Task: estimate the RPBE//rev-vdW-DF2 result for the reaction Al(N(CH₃)₂)(EtCp)* → Al(N(CH₃)₂)* + (EtCp)* on Al/Ru-terminated RuAl(110) (remark: an adsorbate's ring lies on the surface, and has nearly left its metal; the barrier may be far too high, as the top wasn't joined to the reactant; no saddle, as the path falls straight to the products; the top lies below the separated reactants or products).
Answer: maximum energy along the proposed reaction path, relative to the adsorbed reactant -0.14 eV